Calculated properties

Ba$_{2}$CaPt$_{7}$B$_{2}$ (C2/m, No. 12), neutral native platinum interstitial, 36-atom cell, μ$_{i}$ = μ$_{i}$(pure element); PBEsol; E$_{f}$ 4.05 eV
ordered K$_{0.2}$Na$_{0.8}$I (Immm, No. 71), calcium atom occupying a potassium lattice site, substituted fraction x = 1/5; HSE06; calculated widest gap in the density of states around E$_{F}$ 4.435 eV; calculated gap between the highest occupied and lowest unoccupied levels 0.000 eV
hafnium trisulfide (P2$_{1}$/m, No. 11), lead atom occupying a sulfur lattice site (site 2 of 3), substituted fraction x = 1/24; vdW-DF3-opt1; calculated gap between the highest occupied and lowest unoccupied levels 0.000 eV
Ga$_{2}$AlP$_{3}$ (Pm, No. 6), silicon atom occupying an aluminum lattice site (site 1 of 2), substituted fraction x = 1/4; r2SCAN; energy of substitution 2.09 eV
Mg8PSe7 (Imma), middle pair; SCAN+rVV10; calculated widest gap in the density of states around E$_{F}$ 1.835 eV; calculated gap between the highest occupied and lowest unoccupied levels 0.916 eV
MgSn$_{3}$O$_{4}$ (I4mm, No. 107), 2D form, layer count 1; HSEsol; calculated band gap E$_{g}$ 1.69 eV
stannous chloride (C2/m, No. 12), neutral chlorine vacancy (site 1 of 3), 27-site supercell; HSE06; calculated widest gap in the density of states around E$_{F}$ 1.295 eV; calculated gap between the highest occupied and lowest unoccupied levels 0.781 eV; total spin moment per cell 1 μ_B; largest on-site spin moment 0.165 μ_B; vs experiment: undoped SnCl2 (Pnma): band gap 3.9 eV
Zr$_{3}$Pd$_{2}$Zn (P4mm, No. 99), neutral zinc vacancy, 24-atom cell, μ$_{i}$ = μ$_{i}$(pure element); r2SCAN+SOC; E$_{f}$ 1.60 eV
Ba$_{6}$Mg$_{2}$In (Fmmm, No. 69), neutral barium vacancy (next to 9 Ba, 1 In and 3 Mg), 27-site supercell; BEEF-vdW; mean density of states in a window of roughly ±0.4 eV centred on E$_{F}$ 1.147 states/eV per atom
Ni$_{5}$Co$_{3}$Cu$_{3}$ (Cm, No. 8); PBEsol; Cu–neighbour distance averaged over the 12 closest atoms 2.472 Å; Co–neighbour distance averaged over the 12 closest atoms 2.467 Å
LaRh2P2 (I4/mmm), (100) surface, 6.2 Å film; HSE06; work function Φ 4.07 eV
ZrFeOs$_{2}$B$_{2}$ (Cmmm, No. 65); PBEsol; mean density of states in a window of roughly ±0.4 eV centred on E$_{F}$ 0.705 states/eV per atom; spin polarisation in the vicinity of the Fermi level -19.87 %; largest normal-mode wavenumber at the simulation cell's Brillouin-zone center 695.9 cm-1; largest on-site spin moment 1.254 μ_B